First-principles data

Formula  Space group  Case  Theory  Remark  Result
HfVGa  P4/nmm  -  DFT (LDA)  -  near-Fermi-level density of states (DOS, window half-width ≈ 0.2 eV) 0.893 states/eV per atom
BaCu2Se2(11-20) slab  P-3m1  film 10.4 angstroms in thickness  PBEsol+D3  doubtful: it includes the strain energy of another functional's geometry  γ_surf 0.51 J/m^2
Au3Zn(11-20) slab  P-6m2  film 7.3 angstroms in thickness  DFT (PBEsol)  -  near-Fermi-level density of states (DOS, window half-width ≈ 0.2 eV) 0.334 states/eV per atom
K2NaMnCl6  I4/m  K-site Ba, substituted fraction x = 1/6  hybrid DFT (HSE06)  -  calculated widest DOS gap near the Fermi level EF 2.099 eV; calculated HOMO-LUMO energy gap ΔEHL 0.000 eV; total spin magnetic moment of the cell 13 Bohr magnetons; largest local magnetic moment (spin contribution) 4.284 Bohr magnetons
Rb2Sc2Bi2Se  I4/mmm  neutral Se vacancy, 35-atom cell  DFT (PBEsol)  -  near-Fermi-level density of states (DOS, window half-width ≈ 0.4 eV) 0.366 states/eV per atom
SnTe2  P42/nmc  -  rVV10  doubtful: it relaxed to a cell whose proportions differ from the given one's by over 8%  near-Fermi-level density of states (DOS, window half-width ≈ 0.4 eV) 0.376 states/eV per atom; Hill-averaged shear modulus GH 7.36 GPa; Hill Young's modulus EH 20.36 GPa; c11 46.18 GPa; c12 21.65 GPa; c13 24.69 GPa
InAl3As2Sb2  Cmm2  neutral Sb-on-In antisite defect, 32-atom simulation cell, with respect to the elemental phases  r2SCAN+D3(BJ)  -  ΔEf 1.87 eV
Bi2Sb4S4Te5  Cm  -  HSE06+D3(BJ)  doubtful: it includes the strain energy of another functional's geometry  formation energy per atom -0.23 eV/atom